Simulation summary

CuMnF6 (P4_2nm) / PBE+U / formation energy -2.2 eV atom⁻¹
pyrite-type ruthenium disulfide (Pa-3) / PBE+D3(BJ) / formation energy -0.8 eV atom⁻¹ [expt.: formation enthalpy -47 kcal/mol (298 K)]